Calculated properties

We ran MACE-MPA-0 (machine-learned potential) on AlGaPSb (R3m, no. 160) and found that its lowest optical phonon at the zone centre (negative if imaginary) is 59.18 cm⁻¹.

We ran r2SCAN+rVV10 on W$_{4}$S$_{2}$Se$_{3}$Te$_{3}$ (P3m1, no. 156) and found that its lowest optical phonon at the zone centre (negative if imaginary) is 14.63 cm⁻¹.